Computed values

ScHf6N8 [Fm-3m]; r2SCAN; volume 12.0 Å3/atom
AgGd₂In₃ [Pmm2, no. 25]; r2SCAN; volume 24.8 Å3/atom
ThZn11 [I41/amd]; r2SCAN; volume 15.6 Å3/atom
Ni₂Sc₇Te₂ [Imm2, no. 44]; r2SCAN; volume 21.5 Å3/atom
Ca2Rh3Ga5 [Ibam]; r2SCAN; volume 18.0 Å3/atom
Mg2InSbN4 [Pc]; r²SCAN+rVV10; volume 13.9 Å3/atom
As₄CdIn₂Sn [I4̄2m, no. 121]; r²SCAN+rVV10; volume 28.1 Å3/atom
BiLaO₃ [R3c, no. 161]; r²SCAN+rVV10; volume 16.6 Å3/atom
B₄CaPt₆ [P3̄m1, no. 164]; r2SCAN; volume 15.5 Å3/atom
Cu₂KS₃ [P2₁/c, no. 14]; HSEsol; volume 22.6 Å3/atom
Ba3ScSb3 [R3c]; r²SCAN+rVV10; volume 35.5 Å3/atom
AlHfPt [Pnma, no. 62]; r2SCAN; volume 17.4 Å3/atom